reduced-density amorphous InGaZnO4 (ρ = 5.24 g cm⁻³), In atom (bonded to 6 O; 3.97 Å from the defect) at an O vacancy holding two H (charge 0; as two H on metals; the missing O was bonded to 2 In and 1 Ga; nearest metals Ga at 1.8 Å, In at 2.3 Å, In at 2.4 Å, Ga at 3.2 Å and Ga at 3.4 Å) by r2SCAN (remark: not checked against measurements; a learned potential made the glass; with the core hole its sign may differ) => initial-state In 1s core-level shift (CLS) from the mean In binding energy in the defect-free film 0.05 eV, In 1s binding energy shift in the initial-state approximation, relative to the same atom without the defect 0.05 eV